First-principles data

Sc₃Ag₄ (I4/mmm) / r2SCAN meta-GGA / shortest Sc–Ag bond length 2.89 Å
Y₆AgAl₅ (Cmmm) / r2SCAN meta-GGA / shortest Y–Al bond length 3.11 Å / shortest Y–Ag bond length 3.13 Å
Nb₂V₄W₃ (P-3m1) / r2SCAN meta-GGA / shortest Nb–V bond length 2.66 Å / shortest V–W bond length 2.66 Å / shortest V–V bond length 2.67 Å
SrAu4Si (Cmcm) / r2SCAN meta-GGA / shortest Au–Si bond length 2.46 Å / shortest Sr–Au bond length 3.14 Å
Tl₂HfI₆ (R-3) / r2SCAN+rVV10 / shortest Hf–I bond length 2.84 Å / shortest Tl–I bond length 3.48 Å
CsTlTiSe3 (C2/m) / r2SCAN+rVV10 / shortest Ti–Se bond length 2.33 Å / shortest Tl–Se bond length 3.02 Å / shortest Cs–Se bond length 3.62 Å
(N2H6)Br2·2H2O (P21/c) / r2SCAN+rVV10 / shortest H–O bond length 0.98 Å / shortest N–H bond length 1.05 Å / shortest H–Br bond length 2.21 Å
Zr3Te4 (P63/m) / r2SCAN+rVV10 / shortest Zr–Te bond length 2.89 Å
KAgPuTe₃ (Cmcm) / r2SCAN+rVV10 / shortest Ag–Te bond length 2.76 Å / shortest Pu–Te bond length 3.08 Å / shortest K–Te bond length 3.53 Å
Mg₃Ni₂Ag (P4/mmm) / r2SCAN meta-GGA / shortest Mg–Ni bond length 2.62 Å / shortest Mg–Ag bond length 2.89 Å
Sr₂Au₃GaGe₄ (P-4m2) / r2SCAN meta-GGA / shortest Au–Ge bond length 2.54 Å / shortest Ga–Ge bond length 2.66 Å / shortest Sr–Ge bond length 3.38 Å
TlAgBe₂Cl₆ (C2/c) / r2SCAN meta-GGA / shortest Be–Cl bond length 1.98 Å / shortest Ag–Cl bond length 2.69 Å / shortest Tl–Cl bond length 3.19 Å
AuO (P2₁/c) / r2SCAN+rVV10 / shortest Au–O bond length 1.97 Å
MgSb (Pbca) / r2SCAN+rVV10 / shortest Mg–Sb bond length 2.88 Å
Y₂CuGe₄ (Amm2) / r2SCAN meta-GGA / shortest Cu–Ge bond length 2.33 Å / shortest Ge–Ge bond length 2.50 Å / shortest Y–Ge bond length 3.00 Å
SrMnIrP2 (I-4m2) / r2SCAN meta-GGA / shortest Ir–P bond length 2.35 Å / shortest Mn–P bond length 2.35 Å / shortest Sr–P bond length 3.27 Å
ScZr₅Cu₆ (Immm) / r2SCAN meta-GGA / shortest Sc–Cu bond length 2.69 Å / shortest Zr–Cu bond length 2.75 Å
SrLaCuAlO5 (Pbcm) / r2SCAN meta-GGA / shortest Al–O bond length 1.74 Å / shortest Cu–O bond length 1.92 Å / shortest La–O bond length 2.30 Å / shortest Sr–O bond length 2.59 Å
BaMg₂ZnGe (I4mm) / r2SCAN meta-GGA / shortest Zn–Ge bond length 2.59 Å / shortest Mg–Ge bond length 2.81 Å / shortest Ba–Ge bond length 3.49 Å
Na3Gd(BO3)2 (P21/c) / r2SCAN meta-GGA / shortest B–O bond length 1.36 Å / shortest Na–O bond length 2.21 Å / shortest Gd–O bond length 2.31 Å
Y₂CoSi₃ (Fmmm) / r2SCAN meta-GGA / shortest Co–Si bond length 2.20 Å / shortest Y–Si bond length 3.03 Å
C26H26Cd2N4O10 (P-1) / r2SCAN+rVV10 / shortest H–O bond length 0.98 Å / shortest H–C bond length 1.08 Å / shortest C–O bond length 1.26 Å / shortest N–C bond length 1.32 Å / shortest C–C bond length 1.37 Å / shortest N–Cd bond length 2.23 Å
SrIr₂GaSn (P4/nmm) / r2SCAN meta-GGA / shortest Ir–Ga bond length 2.52 Å / shortest Ir–Sn bond length 2.63 Å / shortest Sr–Sn bond length 3.38 Å
Sr3MgIn2 (P4/mmm) / r2SCAN meta-GGA / shortest Sr–In bond length 3.50 Å / shortest Sr–Mg bond length 3.63 Å
Y₄SiBr₆ (Pbam) / r2SCAN+rVV10 / shortest Y–Si bond length 2.71 Å / shortest Y–Br bond length 2.88 Å
Ni2(OH)3Cl (R-3m) / r2SCAN+U / shortest O–H bond length 0.96 Å / shortest Ni–O bond length 2.04 Å / shortest H–Cl bond length 2.32 Å
Zr₃RuRh₂Ga₃ (P-62m) / r2SCAN meta-GGA / shortest Ru–Ga bond length 2.60 Å / shortest Rh–Ga bond length 2.67 Å / shortest Zr–Rh bond length 2.79 Å
Ta4MoFe3 (Pmmm) / r2SCAN meta-GGA / shortest Ta–Fe bond length 2.63 Å / shortest Ta–Mo bond length 2.69 Å
CePd₆Cd (P4/mmm) / r2SCAN meta-GGA / shortest Pd–Pd bond length 2.84 Å / shortest Ce–Pd bond length 2.86 Å / shortest Pd–Cd bond length 2.86 Å
Mn₂Zn (I4/mmm) / r2SCAN meta-GGA / shortest Mn–Mn bond length 2.64 Å / shortest Mn–Zn bond length 2.65 Å
C3H8N2O (P21/c) / r2SCAN+rVV10 / shortest H–N bond length 1.01 Å / shortest C–H bond length 1.09 Å / shortest C–O bond length 1.26 Å
CaCu₂Si (R-3m) / r2SCAN meta-GGA / shortest Cu–Si bond length 2.39 Å / shortest Ca–Cu bond length 2.87 Å